First-principles data

| Compound | Symmetry | Method | Remark | E_f [eV per atom] |
|---|---|---|---|---|
| Ga1 Zn2 Zr1 | I4/mmm, no. 139 | r²SCAN | - | -0.24 |
| Mo3 Pd1 | Pm3̄n, no. 223 | HSE06 | - | 0.14 |
| ordered Hf₀.₅Ti₁.₅SiC₃ | P3m1, no. 156 | PBEsol | - | -0.10 |
| Co6 Pt1 Rh1 | P6̄m2, no. 187 | PBEsol | - | -0.03 |
| Ag2 Bi2 O2 S1 Se1 | P4mm, no. 99 | LDA | - | -0.85 |
| Fe1 Ga1 | Pm3̄m, no. 221 | LDA | - | -0.14 |
| Be1 Ge1 P4 Sn1 Zn1 | Ama2, no. 40 | LDA | doubtful: it includes the strain energy of another functional's geometry | -0.18 |
| Cl1 Cs2 N3 | P4/mbm, no. 127 | SevenNet-0 (machine-learned potential) | - | -0.81 |
| S6 Sn3 Te2 Zr1 | P3m1, no. 156 | rev-vdW-DF2 | - | -0.63 |
| ordered In₀.₁₂₅Ga₀.₃₇₅Al₀.₅As | C2, no. 5 | PBEsol | - | -0.35 |
| Ga3 Rh4 Zr1 | R3̄m, no. 166 | BEEF-vdW | doubtful: it includes the strain energy of another functional's geometry | -0.75 |
| ordered InP₀.₄Sb₀.₆ | Immm, no. 71 | PBEsol | - | 0.02 |
| Lu2 O1 | P3̄m1, no. 164 | SCAN+rVV10 | - | -1.99 |
| Hf5 Pd2 | I4/mmm, no. 139 | mBEEF | doubtful: it includes the strain energy of another functional's geometry | -0.34 |
| Na2SrCdSb2 | P-4m2 | r²SCAN | - | -0.62 |
| In1 Sb2 Sn1 | P4/mmm, no. 123 | PBEsol+D3(BJ)-ATM+SOC | - | -0.04 |